{"formula": "Ru₂Ir", "sg": "Pnma, #62", "xc": "r2SCAN", "mean interband ε2 from 800 to 2500 nm": 43}
{"formula": "Cr₂OSe", "sg": "P2₁/m, #11", "xc": "r2SCAN shifted to the HSE06 gap", "refractive index at 589 nm (at 33° from c)": 3.66, "refractive index at 589 nm (along b)": 3.89, "refractive index at 589 nm (at 47° from a)": 4.43}
{"formula": "LaZr₂Ga₂", "sg": "I4/mmm, #139", "xc": "r2SCAN", "electrons per atom (filled shells, La 5d)": 2.1, "band centre from the Fermi level (filled shells, La 5d) [eV]": -1.40, "electrons per atom (filled shells, La 4f)": 0.1, "band centre from the Fermi level (filled shells, La 4f) [eV]": -1.05, "electrons per atom (filled shells, Zr 4d)": 3.0, "band centre from the Fermi level (filled shells, Zr 4d) [eV]": -1.27}
{"formula": "CsScSnF₆", "sg": "P3, #143", "xc": "r2SCAN", "hole mass (in the ab plane) [m_e]": 3.0, "hole mass (along c) [m_e]": 24}
{"formula": "DyAsS", "sg": "Pnma", "xc": "r2SCAN", "volume [Å³/atom]": 21}
{"formula": "Cu₆Au₂Zn₃", "sg": "P1̄, #2", "xc": "r2SCAN", "states at the Fermi level per eV per atom of its element (Cu 3d)": 0.11, "states at the Fermi level per eV per atom of its element (Au 5d)": 0.081, "states at the Fermi level per eV per atom of its element (Zn 3d)": 0.008}
{"formula": "Ge3Cl5F", "sg": "Cm", "xc": "HSE06", "calculated least direct gap [eV]": 3.96, "calculated band gap with spin-orbit coupling [eV]": 3.82}
{"formula": "Bi₃ScS₆", "sg": "R3̄, #148", "xc": "r2SCAN+rVV10", "electron mass (in the ab plane) [m_e]": 0.54, "electron mass (along c) [m_e]": 0.64}
{"formula": "Ca₂Mn₁₂P₇", "sg": "P6̄, #174", "xc": "r2SCAN", "bulk modulus [GPa]": 82}
{"formula": "La₅IrGe₂", "sg": "Pbam, #55", "xc": "r2SCAN", "energy of formation [eV/atom]": -0.8}
{"formula": "Y₂CrMnSi₂C", "sg": "Cm, #8", "xc": "r2SCAN", "field gradient Vzz (Cr) [×10²¹ V/m²]": -3.65, "field gradient's asymmetry (Cr)": 0.50, "quadrupole coupling size (Cr) [MHz]": 13.2, "highest NQR line (Cr) [MHz]": 6.89, "field gradient Vzz (Mn) [×10²¹ V/m²]": -4.35, "field gradient's asymmetry (Mn)": 0.42}
{"formula": "HfNi₃Zn₉", "sg": "C2/m, #12", "xc": "r2SCAN", "reflectance (450 nm) [%]": 52, "reflectance (550 nm) [%]": 54, "reflectance (633 nm) [%]": 59, "reflectance (650 nm) [%]": 59}
{"formula": "K2NiF4-type potassium tetrafluoromanganate(II)", "xc": "r2SCAN+U", "bulk modulus [GPa]": 49}
{"formula": "NiTeS", "sg": "Pmn2₁, #31", "xc": "r2SCAN", "electron density of states mass [m_e]": 2.6, "effective density of conduction states at 300 K [per cm³]": 1.1e+20, "distance to the next conduction band of its spin [eV]": 0.05, "hole mass [m_e]": 0.60, "hole density of states mass [m_e]": 0.92, "effective density of valence states at 300 K [per cm³]": 2.2e+19}
{"formula": "InBi₃", "sg": "C222, #21", "xc": "r2SCAN+rVV10", "reflectance (450 nm) [%]": 80, "reflectance (550 nm) [%]": 83, "reflectance (633 nm) [%]": 85, "reflectance (650 nm) [%]": 85}
{"formula": "MgMnPdPt", "sg": "I4̄m2, #119", "xc": "r2SCAN", "states at Fermi level with spin-orbit coupling [per eV per atom]": 0.23}
{"formula": "Pt₃Au₂", "sg": "R3̄m, #166", "xc": "r2SCAN", "plasma frequency [eV]": 6.77, "rms Fermi velocity [×10⁵ m/s]": 5.10, "resistivity times mean free path [×10⁻¹⁶ Ω m²]": 6.64, "lowest plasma frequency [eV]": 5.84, "highest plasma frequency [eV]": 7.19, "resistivity times mean free path along best axis [×10⁻¹⁶ Ω m²]": 5.68}
{"formula": "Rh₅Ir", "sg": "C2/m, #12", "xc": "r2SCAN", "states at Fermi level with spin-orbit coupling [per eV per atom]": 1.14, "cohesive energy with spin-orbit coupling [eV/atom]": 5.47}
{"formula": "Ba₆ZnMn₂Cl₆F₁₂", "sg": "P3̄, #147", "xc": "r2SCAN+U", "other spins edge below the valence band top [eV]": 1.09, "other spins edge above the conduction band bottom [eV]": 0.09}
{"formula": "Mn₂Cu₅Au₅", "sg": "C2/m, #12", "xc": "r2SCAN", "sizes of spin moments (with spin-orbit coupling, Mn) [μB]": 4.16}
{"formula": "ZrPtZn11", "sg": "C2/m", "xc": "r2SCAN", "elastic constant (C11) [GPa]": 175, "elastic constant (C12) [GPa]": 82.7, "elastic constant (C13) [GPa]": 83.6, "elastic constant (C22) [GPa]": 179, "elastic constant (C23) [GPa]": 89.6, "elastic constant (C33) [GPa]": 182}
{"formula": "MgTaRu₂", "sg": "Fm3̄m, #225", "xc": "r2SCAN", "energy of formation [eV/atom]": -0.4}
{"formula": "MnCoIr2", "sg": "I-4m2", "xc": "r2SCAN", "mean Bader basin volume (Mn) [Å³]": 9.3, "mean Bader basin volume (Co) [Å³]": 10.2, "mean Bader basin volume (Ir) [Å³]": 16.6}
{"formula": "RbNa₂BN₂", "sg": "I4/mmm, #139", "xc": "r2SCAN shifted to the HSE06 gap", "refractive index at 589 nm (across c)": 1.76, "refractive index at 589 nm (along c)": 1.95}